Calculated properties

HSE12 gives a (001)-oriented surface of monoclinic AuAsTe (C2/m, No. 12) (6.6 Å thin film) (remark: doubtful: this k-mesh is coarse for a metal) an ionization potential of 5.1 eV.
HISS+SOC gives a sheet of HfZrS2Te2 (P2/m) (1 layer) an ionization potential of 5.1 eV.
HISS predicts that a sheet of rhombohedral HfSn₂Se₆ (R3̄, No. 148) (2-layer-thick film) (remark: doubtful: this k-mesh is coarse for a metal) has an ionization potential of 7.0 eV.
SCAN+rVV10 predicts that a sheet of monoclinic WMoS₃Se (C2/m, No. 12) (3-layer-thick film) (remark: doubtful) has an ionization potential of 5.1 eV.
DFT (LDA) predicts that a (100)-oriented surface of orthorhombic K₂PtAs₂ (Cmcm, No. 63) (12.6 Å thin film) has an ionization potential of 2.1 eV.
DFT-PBEsol predicts that a (110)-oriented surface of monoclinic BiSO₃F (P2₁/m, No. 11) (7.6 Å thin film) has an ionization potential of 6.3 eV.
vdW-DF3-opt2 predicts that the (10-10) surface of NaICl2 (P63/mmc) (7.6 Å film) has an ionization potential of 6.2 eV.
DFT-r2SCAN predicts that the (001) surface of CaSnF6 (Fm-3m) (8.4 Å film) has an ionization potential of 10.0 eV.
DFT-r2SCAN predicts that the (110) surface of Sr2SnO4 (Cmce) (5.2 Å film) has an ionization potential of 4.6 eV.
DFT-r2SCAN gives a (112̄0)-oriented surface of rhombohedral ScCuOS (R3̄m, No. 166) (5.4 Å thin film) an ionization potential of 4.3 eV.
r2SCAN+D3(BJ)-ATM predicts that a (010)-oriented surface of monoclinic Ba₂SrWO₆ (C2/m, No. 12) (12.0 Å thin film) has an ionization potential of 5.0 eV.
DFT-r2SCAN predicts that a (101)-oriented surface of tetragonal Ga₂Te₅ (I4/m, No. 87) (5.1 Å thin film) has an ionization potential of 5.5 eV.
HSE03 gives a (110)-oriented surface of monoclinic In₂GaAlS₆ (C2/c, No. 15) (8.3 Å thin film) an ionization potential of 6.7 eV.
BLYP gives a (112̄0)-oriented surface of rhombohedral KNCO (R3m, No. 160) (8.3 Å thin film) an ionization potential of 5.4 eV.
DFT-HSE06 predicts that a (112̄0)-oriented surface of hexagonal Rb₂KAs (P6₃/mmc, No. 194) (14.6 Å thin film) has an ionization potential of 2.6 eV.
DFT-PBEsol predicts that a (010)-oriented surface of triclinic Mg₂Ta₂O₇ (P1̄, No. 2) (10.3 Å thin film) has an ionization potential of 6.7 eV.